Q: What does r²SCAN give for the Ti_Cu-H_i pair in cubic Cu (Fm-3m) (separated by 1.87 Å, 3 host atoms adjacent to both, 3 Cu around H, 108-site supercell)?
A: The change in the relaxation volume on pairing is 1.6 Å³, the largest displacement of a host atom is 0.15 Å, the Bader charge of Ti is 1.41 e, the shortest Ti-Cu distance is 2.55 Å, the displacement of Ti off the lattice site is 0.03 Å and the Bader charge of H is -0.36 e.